Simulation summary

Compound & Case & Theory & Remark & Spin-orbit correction to the optical effective mass m*_opt in a rigid-band model of the pristine host at equal electron density [%] \\
\hline
wurtzite CdSe (P63mc) with Al on 1.39% of the Cd sites (2.4×10²⁰ cm⁻³) & periodic array of neutral dopants, at the undoped r2SCAN+rVV10 lattice & r²SCAN & the same calculation in HSE06 missed its lab check & 0.0 \\
wurtzite-structure CdSe (P6₃mc) with an Al concentration of 1.1×10²¹ cm⁻³, i.e. 6.25% of the Cd replaced & periodically arranged neutral dopants, cell fixed to the undoped r2SCAN+rVV10 one & r²SCAN & the same calculation in HSE06 missed its lab check & 0.0 \\
MgZnO₂ (Pmc2₁) with 6.25% In substitution for Mg (1.3×10²¹ cm⁻³) & neutral dopants arranged periodically in an ordered alloy, cell fixed to the undoped r2SCAN cell & r²SCAN & the same calculation in HSE06 missed its lab check & 0.0 \\